Calculated properties

Q: What does r²SCAN-D4 on a saddle from the learned potential OrbMol-v2 give for the insertion CrO₂Cl₂(g) + SiCl₂(g) → CrO₂(SiCl₃)Cl(g) (remark: not checked against measurements; DFT didn't confirm this saddle)?
A: The Eel(TS) − ΣE_el(isolated reactants) for the singlet path is -17.8 kJ mol⁻¹.

Task: estimate the PBE0-D3(BJ)/SMD//B3LYP-D4 result for the aqueous cleavage of the Si-Ge bond of SiH2-Ge on an edge of a ten-atom cage cut from silicon and capped with H, as on a (100) face, with Si elsewhere (a cluster model of SiGe) by HF2⁻ (3 further explicit waters, etchant at 1 mol/L, associative path) (remark: this method missed its lab check; rough, as its top isn't a saddle; ωB97M-V's barriers for Ge and SiGe are far above those from measured etch rates).
Answer: ΔG‡(25 °C, largest rise from reactants or any earlier minimum) 82.3 kJ mol⁻¹ and log₁₀(k_TST/s⁻¹) per bond (25 °C, [etchant] = 1 M) -1.6

Q: What does PBEsol on rescaled r²SCAN geometries give for an additional Cl atom in a-Ru₇₀Ta₃₀ (in one cell, at the highest saddle of the easiest endless path, with nearby atoms Ru 2.22, Ta 2.30, Ta 2.42, Ru 2.44, Ru 2.61, Ta 2.77, Ta 2.79 Å away, without zero-point energy) (remark: not checked against measurements; for H in metallic glasses such barriers are mostly above the measured ones; a learned potential made the glass)?
A: The activation energy for permeation per atom relative to Cl₂ gas is 2.86 eV.

Task: estimate the HSE06 result for silicon-site phosphorus (P_Si) in zircon-type ZrSiO₄ (charge 0, spin 1/2, about Cs symmetry, nucleus: O with 1 Si at 1.63 Å and 2 Zr at 2.09 to 2.33 Å, 2.33 Å from the atom with the most spin) (remark: this charge is never the stable one).
Answer: ¹⁷O principal hyperfine coupling constant (smallest in magnitude) 0.09 MHz, ¹⁷O principal hyperfine coupling constant (middle by magnitude) 1.98 MHz, ¹⁷O A-tensor eigenvalue of largest magnitude 2.09 MHz and core spin-polarisation contribution to A_iso(¹⁷O) 0.01 MHz

Q: What does HSE06 give for the vacancy–lithium complex (v_Ge–Liᵢ) in diamond-cubic Ge (Fd-3m) (net spin 1 μB at charge -2 and 0 μB at charge -3)?
A: The configuration-coordinate difference ΔQ between the q = -2 and q = -3 equilibrium geometries is 3.41 amu^½ Å and the maximum atomic displacement between charge states -2 and -3 is 0.31 angstrom.

Task: estimate the binary-encounter-Bethe (BEB) theory on G0W0 levels//ωB97X-D3(BJ) result for gaseous CrOCl (name: chlorooxochromium) (remark: not checked against measurements).
Answer: σ_ion (total, electron impact, 10 eV) 0.0178 Å², σ_ion (total, electron impact, 12 eV) 0.143 Å², σ_ion (total, electron impact, 15 eV) 1.15 Å², σ_ion (total, electron impact, 20 eV) 2.99 Å², σ_ion (total, electron impact, 30 eV) 5.44 Å² and σ_ion (total, electron impact, 50 eV) 7.61 Å²

Q: What does PBEsol ΔSCF on r²SCAN geometries give for Al on Ge's site next to As on Ge's site in rutile GeO2 (P42/mnm) (charge 0, atom: Al with 6 O at 1.87 to 1.91 Å, part of the defect) (remark: such values missed their lab check, which had only other elements)?
A: The Al 2p core-level shift with respect to Al_Ge in the -1 charge state is 0.47 eV.

Task: estimate the ωB97X-D3(BJ) result for gaseous SiF3(hmds)⁺ (doublet, cation of: (bis(trimethylsilyl)amino)trifluorosilane).
Answer: net atomic charge on the central Si from Hirshfeld population analysis 0.67 e, Hirshfeld charge per F atom -0.14 e, Hirshfeld partial charge on the hexamethyldisilazido ligand 0.75 e, Hirshfeld spin population of the central Si 0.05, Hirshfeld spin population per F atom 0.01 and Hirshfeld spin population on the bis(trimethylsilyl)amido ligand 0.93

Q: What does ωB97X-D3(BJ) (ωB97X-V for some structures) give for the gas-phase reaction Ru(C6H6) + C6H5OH → RuH(OC6H5)(C6H6) (second reactant: a molecular model of a phenolic hydroxyl; surface modeled: an oxidised carbon mask, or a resist) (remark: the new group bends back onto the metal, which a surface may not allow)?
A: The zero-point energy correction to the reaction enthalpy is 1.4 kJ mol⁻¹.

Q: What does r²SCAN+rVV10 give for an isolated Mg adatom on a 1T-SnS₂ monolayer (remark: this method missed its lab check on barriers)?
A: The hopping diffusion barrier E_hop along the lowest-barrier direction is 0.797 eV.

Q: What does r²SCAN+rVV10 give for the etch step COF2(g) → COF (on 1 O and 1 Zr) + F (on 2 Zr), with the surface's Zr-O and Zr-O formed, and Zr-O parted (COF2 breaking its C-F bond) on bare monoclinic ZrO2(001) (1.07 nm² cell) (remark: not checked against measurements; a higher saddle may lie on the way; no saddle was found; the barrier from the intact adsorbed state is unknown; the saddle covers only a later part of the step; the surface is metastable, as it has a lower form)?
A: The activation barrier from the start of the path is 0.00 eV.

Q: What does DD-RSH-CAM give for Au on Dy's site in Dy2O3 (Ia-3) (on the 24d site with 6 O neighbours at a mean 2.28 Å) (remark: spin-orbit coupling matters here, and is left out; less sure for a partly filled d or f shell; the host's gap may be too wide)?
A: The trap level Et − Ev (+/0) is 2.10 eV, the trap depth Ec − Et (+/0) is 4.63 eV, the trap level Et − Ev (0/2-) is 3.66 eV, the trap depth Ec − Et (0/2-) is 3.06 eV, the trap level Et − Ev (2-/4-) is 6.23 eV and the trap depth Ec − Et (2-/4-) is 0.49 eV.

Task: estimate the PBEsol result for the band of the symmetric C-H stretch of CH3 bonded to C (2 modes per cell) at the reacting site after the step O-H* + Ru(EtCp)(dmpd) → O-Ru(dmpd)* + EtCpH (dmpd = 2,4-dimethylpentadienyl) on Q³ α-cristobalite SiO₂(101) surface (4.9 SiOH nm⁻²) (1.6 nm² cell) (remark: not checked against measurements; the product may have lower forms).
Answer: IR intensity per cell with the field normal to the surface 7.7 km/mol

Task: estimate the PBEsol result for W diffusion along the coincidence interface of Ru(0001) with N-terminated wurtzite AlN(000-1) (matched at 4:3 surface cells, rotated by 30°, AlN strained by 0.5% and 0.5%) (remark: the same calculation in r2SCAN missed its lab check; an idealized interface).
Answer: E_segr vs the solute in its ground-state site in bulk Ru (<0 = bound) -0.58 eV

Q: What does HSE06 ΔSCF on r²SCAN geometries give for the strontium–strontium complex (Sr_La–Sr_La) in rhombohedral perovskite LaAlO₃ (charge 0, atom: Sr with 12 O at 2.37 to 3.07 Å, part of the defect) (remark: such values missed their lab check, which had only other elements)?
A: The Sr 3d core-level shift with respect to Sr_La in the -1 charge state is -0.12 eV.

Task: estimate the rev-vdW-DF2 result for SiCl₃ on Si-terminated PtSi(011) (cell axes b < a < c) pre-covered with 5.1 Cl/nm² (1.58 nm² cell) (remark: the surface itself rearranges; the layer rearranges into a higher form than its reference, and a lower one may exist).
Answer: shortest Si(adsorbate)–Si(surface) bond length 2.37 angstrom and adsorbate Cl–Si bond length 2.05 angstrom